Calculated properties

amorphous Al2O3 on amorphous InGaZn4O7, In atom (bonded to 6 O at 2.04 to 2.25 Å; 2.6 Å from the defect's centre; 2.0 Å into the amorphous InGaZn4O7 from the interface) at interstitial H (charge +1; 2.1 Å into the amorphous InGaZn4O7 from the interface) in a stack by HSE06 ΔSCF (remark: atoms' shifts narrowly missed their lab check; one small model of the interface) => ΔBE(In 3d) vs. the interior mean of defect-free amorphous InGaZn₄O₇ 0.19 eV
single Mo adatom on Cu(100) with W in a quarter of its top layer by PBEsol (remark: the same calculation in r2SCAN+rVV10 missed its lab check on metal adatoms; a lower site may have been missed; the adatom is metastable, as it's lower once it enters or rearranges the surface; the adatom is partly embedded, or the surface buckles under it; the added element's arrangement is assumed) => Eb of the adatom relative to the free atom (negative = bound) -6.367 eV
reaction MoH2Cp2* + H* → MoHCp2* + H2* on Mo(110) precovered with 11.4 H per nm², slab cell with a surface area of 1.75 nm² by harmonic transition-state theory on optB88-vdW//rev-vdW-DF2 (remark: the same calculation in rev-vdW-DF2 missed its lab check on clean surfaces' barriers; an adsorbate's ring lies on the surface, and has nearly left its metal; an adsorbed state may be short-lived; the barrier may be far too high, as the path may not begin at the reactant's lowest pose; may be too fast, as any rise to the separated fragments isn't counted) => log10 of the forward rate constant in s⁻¹ at 200 °C, per site at unit coverages -19.4, log10 of the forward rate constant in s⁻¹ at 300 °C, per site at unit coverages -13.5, log10 of the forward rate constant in s⁻¹ at 400 °C, per site at unit coverages -9.4
antipolar orthorhombic (Pbca) HfO2 with S on 6.25% of the anion sites, fully relaxed Hf₃₂O₆₀S₄ supercell by HSE06 on r2SCAN+rVV10 geometries (remark: not checked against measurements) => top of the occupied states relative to that of the polar Pca2_1 phase, anion-aligned -0.22 eV, CBM position referenced to the CBM of the polar Pca21 phase, using anion alignment -0.24 eV
h-BN (P6₃/mmc), boron on the nitrogen site (B(N)), at the measured lattice, charge +1, spin 1/2, about C1 symmetry, nucleus: B with 2 N at 1.44 to 1.45 Å and 1 B at 1.69 Å, 1.69 Å from the atom with the most spin by HSE06 (remark: the state is in doubt; in a test radical the isotropic part was over 25% off the all-electron value) => ¹¹B Fermi contact term A_iso -7.34 MHz, ¹¹B anisotropic hyperfine constant b (A∥ = a + 2b) 2.55 MHz
TiO₂ in the amorphous state, reaction Ti-O + HBr → Ti-Br + H-O of one molecule with one Ti-O bond, single typical site: bond length 1.74 Å, Ti under attack with 6 O neighbors, departing O with 2 Ti neighbors and a bond angle of 165° by rev-vdW-DF2 on r2SCAN+rVV10 geometries (remark: the same calculation in r2SCAN+rVV10 missed its lab check on reaction energies; a learned potential made the glass; other bonds change too; the search is unsure in glasses with a metal; the molecule splits at another bond first; the attacked bond doesn't fully break) => E(product) − E(empty glass) − E(free molecule) 1.78 eV
amorphous In-Ga-Zn oxide (In:Ga:Zn = 3:2:1), H atom (neighbours Ga at 1.51 Å (which has 3 O); nearest O at 2.65 and 2.67 Å; H at 2.10 Å) at an O vacancy holding two H (charge 0; as two H on metals; the missing O was bonded to 1 In and 2 Ga; nearest metals Ga at 2.1 Å, In at 2.1 Å, Ga at 2.4 Å, Ga at 3.2 Å and In at 3.7 Å) by HSE06 on r2SCAN geometries (remark: such values missed their lab check, which had only other elements; a learned potential made the glass) => ²H NMR quadrupolar coupling parameter C_Q 0.086 MHz, ηQ 0.04
amorphous oxide with a metal composition of In:Ga:Zn = 5:1:6, Zn atom (bonded to 4 O; 3.58 Å from the defect) at an O vacancy (charge +2; the missing O was bonded to 2 In and 2 Zn; nearest metals Zn at 2.1 Å, In at 2.2 Å, In at 2.6 Å, Zn at 2.8 Å and Zn at 3.1 Å) by HSE06 on r2SCAN geometries (remark: such values missed their lab check; a learned potential made the glass) => electric quadrupole interaction constant C_Q(⁶⁷Zn) 17.0 MHz
amorphous gallium zinc oxide with an atomic Ga:Zn ratio of 2:1, Zn atom (bonded to 4 O at 1.94 to 2.05 Å), pristine structure from quench run 5 by r2SCAN with semicore states (remark: such values missed their lab check; a learned potential made the glass) => electric quadrupole interaction constant C_Q(⁶⁷Zn) -22.1 MHz
an As dangling bond (backed by two Ga) near the interface of Al2O3 on As-terminated GaAs(001), 0.7 Å into the GaAs from interface 1, the upper As-terminated (001) face of GaAs against Al2O3, total charge 0, reaction: among the atoms of As-H + HF, a step that breaks As-H and F-H and forms As-As and H-H by RPBE (remark: one path at one site in one model; the start was held apart, and is no minimum; not checked against measurements) => energy change of the reaction (products minus reactants) -1.50 eV
amorphous SiO₂ (OSiMe3: 2.1 nm⁻², OH: 2.1 nm⁻²), C atom (in C5H8O2; bonded to 2 C and O) of reacted acetylacetone (enol) (turned into C6H11O2 (with CH3 from the slab, on Si)), adsorbate coverage of 0.69 per nm² by r2SCAN ΔSCF on r2SCAN+rVV10 geometries (remark: its lab check passed, but had no case like this; one small patch, and a learned potential made the glass; the surface is metastable, as it has a lower form; other products may be lower) => EB(C 1s) (adsorbate-free surface E_vac = 0, calibrated to one experimental line) 291.05 eV
SiH₄ adsorbed on a Ni/Si-terminated NiSi(111) slab already carrying 1.3 iPr-amd per nm², 1.54 nm² cell, iPr-amd: N,N'-diisopropylacetamidinate by rev-vdW-DF2 (remark: an adsorbed state may be short-lived) => Bader charge on the adsorbate (net) -0.03 e, ΔΦ_ads 0.07 eV, highest harmonic vibrational frequency of the adsorbate 2176 cm^-1
the second transition state in the aqueous cleavage of the Hf-O bond of Hf(OH)3-OHf(OH)3 (a cluster model of HfO2) by HF, no further explicit waters, etchant at 1 mol/L, a path on which the metal first binds the new group; at this point: H transfer by B3LYP-D4/C-PCM => Hf(central)–O(leaving) bond length 2.169 Å, magnitude of the imaginary vibrational frequency 1269 cm^-1
reaction Ti(CH3CH(CH3)O)4(g) → Ti(s) + 4 C2H2(g) + 4 CO(g) + 10 H2(g) by optB88-vdW//rev-vdW-DF2 (remark: this method missed its lab check, putting depositions too far uphill) => electronic energy of reaction 24.45 eV, free energy change of the reaction at 200 °C, 1 bar of each gas 10.35 eV, free energy change of the reaction at 300 °C, 1 bar of each gas 7.99 eV, free energy change of the reaction at 400 °C, 1 bar of each gas 5.61 eV
Rh growth on Rh(211) by thermal ALD with (1,3-cyclohexadiene)(ethylcyclopentadienyl)rhodium followed by O₂, doses: 10 Pa for 2 s then 100 Pa for 10 s, with 5 s purges, chd: 1,3-cyclohexadiene by a mean-field microkinetic model on RPBE//rev-vdW-DF2 (worse than guessing on published processes) (remark: this model missed its lab check; every site acts as a step edge in the model; the precursor already loosens a ligand as it lands; the model has no sink for the precursor's carbon, so any that stays limits growth; crowding rests on a rough rule; saturation is unsure, as dense layers rebuild the surface; unlimited, CVD-like growth from an endless supply of gas, with solid C favoured; the outcome rests on a by-product's vapour pressure, which is very unsure) => net Rh growth per cycle at 400 °C 0.32 atoms/nm²
amorphous In-Ga-Zn oxide (In:Ga:Zn = 2:3:1), Ga atom (bonded to 5 O at 1.87 to 2.01 Å), defect-free, quenched sample 3 by r2SCAN with semicore states (remark: such values missed their lab check; a learned potential made the glass) => ⁷¹Ga quadrupolar coupling constant C_Q -8.0 MHz
hafnon (HfSiO₄), hafnium-site beryllium (Be(Hf)) by DD-RSH-CAM => most positive stable charge 3 e, minimum stable charge q_min -2 e
amorphous In-Ga-Zn oxide (In:Ga:Zn = 1:3:2), O atom (bonded to 2 In, 1 Ga and 1 Zn at 1.98 to 2.24 Å), defect-free, quenched sample 6 by r2SCAN with semicore states (remark: such values missed their lab check; a learned potential made the glass) => C_Q(¹⁷O) 3.17 MHz
amorphous indium zinc oxide with an atomic In:Zn ratio of 1:2, O atom (bonded to 1 In and 3 Zn; 2.79 Å from the defect) at an O vacancy holding two H (charge 0; as two H on metals; the missing O was bonded to 2 In and 1 Zn; nearest metals Zn at 1.8 Å, In at 1.9 Å, In at 2.4 Å, In at 3.1 Å and Zn at 3.6 Å) by LAK on r2SCAN geometries (remark: such values missed their lab check; a learned potential made the glass) => C_Q(¹⁷O) -2.89 MHz
VSi₂ (P6₂22), Nᵢ diffusion, at the highest-energy saddle point for 3D diffusion, N coordinated by 3 Si and 1 V by r2SCAN (remark: rough, from a coarse k-mesh) => relaxation volume ΔV_rel 9.6 Å³
(001)-oriented polar orthorhombic Hf₀.₅Zr₀.₅O₂ (space group Pca2_1) between short-circuited oxygen-terminated RuO₂(100) electrodes, 8 cation planes thick, ordered alloy, rutile RuO2 strained to fit the film, abrupt single-domain model, polarization counted from cubic fluorite, with 1/2 O removed and 1/2 F added for each outermost cation at its top interface, polarized away from the top interface by RPBE on r2SCAN+rVV10 geometries (remark: not checked against measurements; sensitive to spin) => E⊥ in the film (normal to the film plane, negative if opposing P) -5.9 MV/cm
θ-Al₂O₃ (C2/m), complex formed by aluminum-site hafnium and aluminum-site hafnium (Hf(Al)–Hf(Al)), lowest-energy structure taken separately for each charge by r2SCAN (remark: the pair may not be bound; its two charges lie on unlike sites or axes; not checked against measurements) => (+1/+2) double donor level above the valence band 3.85 eV, pressure coefficient of the (+2/+1) transition level relative to the valence band maximum 3 meV/GPa, pressure coefficient of the (+2/+1) transition level relative to the conduction band, as depth below the CBM 41 meV/GPa
NbSi2 (P6222), C40 structure, in shear on (11-20) along [0001], other stresses relaxed by PBEsol (remark: the same calculation in r2SCAN missed its lab check; in r2SCAN an instability sets in before the peak) => ideal shear strength (ISS) taken as the first peak in true stress 22.4 GPa
B atom replacing Si at the coincident-lattice interface between tetragonal MoSi₂(110) and the (0001) face of Ru, one solute atom per 1.24 nm², with Ru strained 1.6% and 1.3% to fit a 7:19 surface-cell match at 4.2° rotation by PBEsol (remark: the same calculation in r2SCAN missed its lab check; an idealized interface, with no sites tried inside the Ru; the conductor would break within itself first) => Rice-Wang change in cleavage work per impurity atom (negative when embrittling), impurity left on the Ru side of the cleaved interface 0.22 eV
gas-phase dissociative ionization e⁻ + InMe2Ph → InMePh⁺ + CH3 + 2 e⁻ by CCSD(T)//ωB97X-D3(BJ) (remark: not checked against measurements) => thermodynamic energy threshold E_thr at 0 K 8.57 eV
MoSi₂ (I4/mmm), rhenium diffusion by exchange with a vacancy, substitutional on the Mo site, paired with a Mo vacancy, chemical potentials limited by the elemental phases or spontaneous vacancy formation, competing compounds neglected by optB86b-vdW on r2SCAN geometries (remark: the same calculation in r2SCAN missed its lab check; may not be converged with the cell's size; a structure wasn't relaxed in its final electronic state; an upper bound; diffusion in real samples may be far faster) => diffusion activation energy at the equilibrium vacancy concentration under Mo-rich conditions 9.54 eV, diffusion activation energy at the equilibrium vacancy concentration under Si-rich conditions 8.16 eV
zinc-blende GaP (F-43m), interstitial Al, charge +1, no free-carrier scattering, 1e20 defects/cm³ by PBEsol (partly with r2SCAN force constants) + T-matrix and Boltzmann transport (remark: the same calculation in r2SCAN missed its lab check on dopants that give free carriers; the defect's scattering is probably a little low; may not be converged in the phonon mesh) => lattice thermal conductivity at room temperature with defect scattering from force-constant changes only (defect mass neglected) 32.8 W/(m K)
(110)-oriented germanium in which every top surface atom carries one H atom, etch step (*Ge)(*GeH)2Ge• + SF4(g) → (*Ge)(*GeH)2GeF + SF3(g) (the dangling bond taking F from SF4), A_cell = 1.36 nm² by HSE06-D3(BJ)//r2SCAN+rVV10 (remark: not checked against measurements) => pre-reaction adsorption energy (negative = favorable) -0.30 eV
amorphous Ta2O5 with 4.7 OH per nm², reaction O-Zr(NEtMe)3* + H2O → O-Zr(NEtMe)2(OH)* + HNEtMe (co-reactant's ligand exchange; following O-H* + Zr(NEtMe)4 → O-Zr(NEtMe)3* + HNEtMe; the grafted Zr is bonded to one O and one OH of the surface), 1.27 nm² cell by HSE06-D3(BJ)//r2SCAN+rVV10 (remark: not checked against measurements; one patch of a glass that a learned potential made; other bonds change too) => reaction energy ΔE, separated reactants → separated products -0.21 eV, reaction energy ΔE, separated reactants → adsorbed products (before desorption) -1.19 eV, energy required to desorb the gaseous product 0.99 eV
AlN (F-43m), under (111)[11-2] shear, all other stress components relaxed by r2SCAN => ΔV/V0 at shear strain γ = 21% -1.8 %, ΔV/V0 at shear strain γ = 24.5% -2.5 %, ΔV/V0 at shear strain γ = 28% -3.3 %, ΔV/V0 at shear strain γ = 31.5% -4.2 %, ΔV/V0 at shear strain γ = 35% -5.2 %, ΔV/V0 at shear strain γ = 38.5% -6.4 %
fluorinated rutile SnO₂(110) slab with 9.3 surface F per nm², reaction Sn(dmae)* + 3 F* → Sn vacancy + SnF3(dmae)(g) (dmae = 2-dimethylaminoethoxide) at a top Sn atom (originally bonded to 5 O and 1 F), 1.29 nm² slab cell by rev-vdW-DF2//r2SCAN+rVV10 (remark: not checked against measurements; a ligand is more a radical than an anion; a state may be metastable; its electronic state is in doubt; sensitive to the slab's thickness) => etch product desorption energy 4.96 eV
amorphous indium gallium oxide with an atomic In:Ga ratio of 1:1, O atom (bonded to 1 In and 2 Ga; 3.65 Å from the defect) at an O vacancy with one H 2.1 Å away (charge -1; as H on metal; the missing O was bonded to 1 In and 2 Ga; the metals nearest to the vacant site are Ga at 1.4 Å, In at 1.7 Å, Ga at 2.5 Å, Ga at 3.4 Å and Ga at 3.4 Å) by r2SCAN (remark: not checked against measurements; a learned potential made the glass; the structure isn't a minimum in HSE06; metals trap two of the electrons, and in HSE06 such forms are almost never as stable as charge +1; without the cell's charged background, about 0.2 eV higher per unit of positive charge; with the core hole its sign may differ) => initial-state O 1s core-level binding energy shift relative to the O average in the defect-free film 0.34 eV, ΔEB(O 1s, initial state) with respect to the same site in the defect-free cell -0.14 eV